First-principles data

At the rev-vdW-DF2 level, the reaction Ir(C2H4)2(Cp)* → Ir(C2H4)2* + (Cp)* on Ir(211) precovered with 7.7 O per nm² (surface cell area 1.82 nm²) (remark: the barrier may be too high, as the path starts above the reactants' lowest state; a lower path may have been missed; DFT didn't follow the whole path) shows a Ir-C distance in the transition state (breaking bond) of 2.17 Å, a magnitude of the transition state's imaginary frequency (rigid slab) of 63 cm-1, a net Bader charge on the adsorbate in the transition state of 0.90 e and a zero-point correction to the forward barrier of -0.04 eV.